Calculated properties

* Ca2O in R-3m, on the lattice of Ca2N: PBE+D3(BJ) in-plane ρ0 × λ (⊥ c) 28.55 10⁻¹⁶ Ω m², (ρλ)_c 78.69 10⁻¹⁶ Ω m²
* HfMoC in P3m1: DFT-PBE in-plane ρ0 × λ (⊥ c) 19.75 10⁻¹⁶ Ω m², (ρλ)_c 24.62 10⁻¹⁶ Ω m²
* IrPtAl₂ in P4/mmm: DFT-PBEsol in-plane ρ0 × λ (⊥ c) 7.849 10⁻¹⁶ Ω m², (ρλ)_c 27.88 10⁻¹⁶ Ω m²
* TaW in P4/nmm: DFT-PBE in-plane ρ0 × λ (⊥ c) 6.970 10⁻¹⁶ Ω m², (ρλ)_c 7.774 10⁻¹⁶ Ω m²
* TaHfCN in R3m: DFT-PBEsol in-plane ρ0 × λ (⊥ c) 7.622 10⁻¹⁶ Ω m², (ρλ)_c 12.93 10⁻¹⁶ Ω m²
* TiVC₂ in R3̄m, constrained to the TiTaC₂ lattice: DFT-PBEsol in-plane ρ0 × λ (⊥ c) 11.73 10⁻¹⁶ Ω m², (ρλ)_c 10.40 10⁻¹⁶ Ω m²
* hexagonal close-packed zirconium, pressurized to 8 GPa: DFT-PBEsol in-plane ρ0 × λ (⊥ c) 12.66 10⁻¹⁶ Ω m², (ρλ)_c 7.920 10⁻¹⁶ Ω m²
* TaNbC2 in P-6m2: DFT-PBEsol in-plane ρ0 × λ (⊥ c) 10.90 10⁻¹⁶ Ω m², (ρλ)_c 5.840 10⁻¹⁶ Ω m²
* TaTe₂ (tantalum(IV) telluride) in R3m: optB88-vdW in-plane ρ0 × λ (⊥ c) 13.66 10⁻¹⁶ Ω m², (ρλ)_c 90.67 10⁻¹⁶ Ω m²
* hcp elemental sodium: PW91 in-plane ρ0 × λ (⊥ c) 14.02 10⁻¹⁶ Ω m², (ρλ)_c 13.90 10⁻¹⁶ Ω m², total energy with respect to the body-centered cubic phase -2.75 meV/atom
* TiWRuPt in P4mm: DFT-PBE in-plane ρ0 × λ (⊥ c) 9.080 10⁻¹⁶ Ω m², (ρλ)_c 20.51 10⁻¹⁶ Ω m²
* ZrWSi2 in P-6m2: DFT-PBE in-plane ρ0 × λ (⊥ c) 10.03 10⁻¹⁶ Ω m², (ρλ)_c 12.36 10⁻¹⁶ Ω m²